Calculated properties

Compound; Space group; System; Method; Remark; Result
cubic MgVRuCo; F-43m, #216; v_Ru (q = 0), 32-atom host supercell; v2-sregTM; doubtful: the average over energy may be far from the value at the Fermi level itself, and can even change the other way; DOS within ~0.4 eV of EF 0.492 states/eV per atom
cubic Ba₃SrAu₄; Im-3m, #229; -; r2SCAN; -; DOS within ~0.4 eV of EF 0.720 states/eV per atom
Sc6HfZrO2; Cm; -; HSE06; -; "DOS within ~0.4 eV of EF 0.715 states/eV per atom; ΔH_mix relative to Sc₃ZrO (Cm) and Sc₃HfO (Cm) -1.402 meV per atom"
rhombohedral Y₂Ga₃Al₃; R-3m, #166; -; MS0; -; DOS within ~0.4 eV of EF 0.341 states/eV per atom
VRhSb; F-43m; neutral Rh vacancy, 24-atom cell; r²SCAN+rVV10; -; "DOS within ~0.4 eV of EF 0.484 states/eV per atom; spin polarization near EF 57.06 %; total magnetic moment per cell 8.995 μ_B; largest local magnetic moment (spin contribution) 2.352 μ_B"
V5S4; I4/m; -; rev-vdW-DF2; -; DOS within ~0.4 eV of EF 0.654 states/eV per atom
A15 Nb3Sn; Pm-3n; Co substituting for Sn, 1 in 8; r²SCAN+rVV10; -; DOS within ~0.4 eV of EF 1.064 states/eV per atom
tetragonal HfZrNi₂Ge₄; P4mm, #99; W_Zr, site fraction 1/4; r2SCAN; -; DOS within ~0.4 eV of EF 0.601 states/eV per atom
Sc2AsTe; R-3m; Se substituting for Te, 1 in 7; HSE06; -; DOS within ~0.4 eV of EF 0.361 states/eV per atom
orthorhombic MnRh₆Cd₅; Cmmm, #65; -; r2SCAN; -; "DOS within ~0.4 eV of EF 0.876 states/eV per atom; spin polarization near EF 14.59 %; largest local magnetic moment (spin contribution) 3.953 μ_B"
TaNbPt4; Cmmm; -; r²SCAN+SOC; -; DOS within ~0.4 eV of EF 0.403 states/eV per atom
monoclinic Sr₆Hg₄Sn₃Ge; C2, #5; -; LDA; -; DOS within ~0.4 eV of EF 0.528 states/eV per atom